{"compound": "Ge2Si5C(100) surface", "space_group": "I-4", "system": "d_slab = 13.2 Å", "method": "DFT (PBEsol)", "remark": "doubtful: it includes the strain energy of another functional's geometry", "surface energy per unit area [J/m2]": 1.45}